Calculated properties

When the etch reaction 1/2 Ga2O3(s) + 3 HCl(g) + 2 N2H4(g) → GaCl3(N2H4)2(g) + 1.5 H2O(g) of bulk crystalline Ga₂O₃ (space group C2/m) is calculated with rev-vdW-DF2//r2SCAN+rVV10 (remark: only r2SCAN+rVV10 has a lab check's verdict), the energy of the overall reaction per atom removed is -2.42 eV. We ran r2SCAN+rVV10 on the etch reaction NiF2(s) + 2 HBr(g) → NiBr2(g) + 2 HF(g) of bulk NiF2 (space group P42/mnm) and found that its energy of the overall reaction per atom removed is 2.08 eV. We ran r2SCAN+rVV10 on the reaction Zn* + 2 F* + THF(g) → Zn vacancy + ZnF2(THF)(g) at a top Zn atom (originally bonded to 5 F) on ZnF2(110) (1.65 nm² cell) (remark: not checked against measurements) and found that its energy of the overall reaction per atom removed is 3.13 eV. We ran rev-vdW-DF2//r2SCAN+rVV10 on the reaction Y* + 3 F* + 2 SiBr4(g) → Y vacancy + YFBr2(g) + 2 SiFBr3(g) at a top Y atom (originally bonded to 8 F) on YF3(010) (1.66 nm² cell) (remark: r2SCAN+rVV10 missed its lab check on which materials etch) and found that its energy of the overall reaction per atom removed is 4.74 eV. When the reaction Sc* + 3 F* + 2 Ga(NMe2)3(g) → Sc vacancy + ScF(NMe2)2(g) + 2 GaF(NMe2)2(g) at a top Sc atom (originally bonded to 6 F) on ScF₃(100) (6-fold coordinated site) (1.62 nm^2 surface supercell) is calculated with ωB97M-V//r2SCAN+rVV10 (remark: r2SCAN+rVV10 missed its lab check on which materials etch; includes a rearrangement of the surface; the vacancy's form may be peculiar to r2SCAN+rVV10), the energy of the overall reaction per atom removed is 5.84 eV. When the etch reaction CuCl2(s) + NH3(g) → CuCl(NH2)(g) + HCl(g) of bulk CuCl2 (space group C2/m) is calculated with r2SCAN+rVV10, the energy of the overall reaction per atom removed is 2.49 eV. We ran r2SCAN+rVV10 on the etch reaction MgF2(s) + iPrOH(g) → MgF(OiPr)(g) + HF(g) of bulk crystalline MgF₂ (space group P42/mnm) and found that its energy of the overall reaction per atom removed is 5.03 eV. When the reaction Sn* + 4 F* + 4 SiI4(g) → Sn vacancy + SnI4(g) + 4 SiFI3(g) at a top Sn atom (originally bonded to 5 O and 1 F) on rutile-structured SnO₂(110) after surface fluorination to 9.3 F/nm² (1.29 nm^2 surface supercell) is calculated with RPBE//r2SCAN+rVV10 (remark: r2SCAN+rVV10 missed its lab check on which materials etch; sensitive to the slab's thickness), the energy of the overall reaction per atom removed is -1.69 eV. We ran rev-vdW-DF2//r2SCAN+rVV10 on the reaction Hf* + 4 F* + Si(CH3)3(OCH3)(g) → Hf vacancy + HfF3(OCH3)(g) + SiF(CH3)3(g) at a top Hf atom (originally bonded to 6 F; already out on the surface, 6.3 Å from its lattice site) on fluorinated monoclinic HfO2(-111), with 18.3 F per nm² (in a rebuilt form of the surface, 1.31 nm² cell) (remark: r2SCAN+rVV10 missed its lab check on which materials etch; the surface has many rebuilt forms, and lower ones may exist; the surface is metastable, as it has a lower form) and found that its energy of the overall reaction per atom removed is 1.85 eV. We ran rev-vdW-DF2//r2SCAN+rVV10 on the reaction Ni* + CH3COOH(g) → Ni(CH3COO)(g) + 0.5 H2(g) at the added Ni atom (originally bonded to 3 Ni) on Ni(111) with an adatom (1.30 nm² cell) (remark: not checked against measurements) and found that its energy of the overall reaction per atom removed is 2.21 eV. When the reaction Zr* + 4 F* + 3 iPrOH(g) → ZrF(OiPr)3(g) + 3 HF(g) at the added Zr atom (originally bonded to 6 F) on β-ZrF₄(100) bearing one additional ZrF₄ unit (1.54 nm^2 surface supercell) is calculated with HSE06-D3(BJ)//r2SCAN+rVV10 (remark: r2SCAN+rVV10 missed its lab check on which materials etch), the energy of the overall reaction per atom removed is 2.69 eV. When the reaction Mn* + 2 Cl* + CH3COOH(g) → Mn vacancy + MnCl(CH3COO)(g) + HCl(g) at a top Mn atom (originally bonded to 5 Cl) on MnCl2(10-14) (1.58 nm² cell) is calculated with r2SCAN+rVV10 (remark: this method missed its lab check on which materials etch), the energy of the overall reaction per atom removed is 2.97 eV.